First-principles data

formula; symmetry; theory; remark; Ba3InO–Ba3InN mixing energy (Pm-3m endmembers as reference) [meV atom⁻¹]
Ba6In2ON; Fm-3m; MACE-MPA-0 (machine-learned potential); doubtful: the cell and its end members may not have kept one structure; -11.15